Ti(OMe)4 adsorbed on bare RuAl(110), adsorbed without dissociation, 1.00/nm² | r2SCAN+rVV10 | shortest bond from adsorbate Ti to surface Ru 2.37 Å | shortest bond from adsorbate O to surface Ru 2.12 Å | shortest bond from adsorbate O to surface Al 1.87 Å | largest change in Ti-O bond length on adsorption 0.266 Å | largest change in C-H bond length on adsorption 0.040 Å | largest change in C-O bond length on adsorption 0.022 Å